Calculated properties

At the r2SCAN meta-GGA level, Pt3Zn4 (R-3m, rhombohedral) shows a single-crystal elastic constant C33 of 218.1 GPa, a single-crystal elastic constant C44 of 22.34 GPa, a νH of 0.394, a polycrystalline longitudinal sound velocity of 3.945 km s⁻¹, an aggregate shear-wave velocity VS of 1.653 km s⁻¹ and a Debye temperature ΘD from the average sound velocity of 224.0 K.